RPBE run on Y2NiCu (Fm-3m), (110) surface finished: E_ad of H using RPBE = -0.62 eV
r²SCAN run on Ir3In2Ga2 (P4/mmm) finished: D_calc = 13.67 g/cm³, cohesive energy E_c = 4.92 eV atom⁻¹, D(E_F) = 0.16 per eV per atom
r2SCAN+rVV10 run on NaCl·H2O (Pmma, orthorhombic) finished: volume per atom = 13.7 Å^3/atom
Quantum ESPRESSO (PBE) run on 20 µm thick 2H-BAs layer with a doping concentration of 3 × 10¹⁵ cm⁻³ (remark: an upper limit) finished: log₁₀ of the tunnelling current density J_t at the breakdown voltage = -20 A/cm²
r2SCAN (on a learned potential's structures, which DFT didn't relax again where its forces were small, with any size correction from that potential's own relaxations) run on tetragonal sodium tetrathiophosphate, ion: Na, by: vacancy, directions: 1 finished: Na vacancy migration barrier = 0.02 eV
diode avalanche simulation with ionisation coefficients from HSE06-matched PBE bands and PBE phonons run on 0.95 µm of InP, doped to 1e15 cm⁻³ finished: V_(BR) = 44.5 V
r²SCAN run on EuAlF5 (C2/m) finished: theoretical energy gap = 1.69 eV
r2SCAN+rVV10 run on Mo2SrN3(001) slab (C2/m, monoclinic), alternate slab termination finished: surface energy = 1.52 J/m2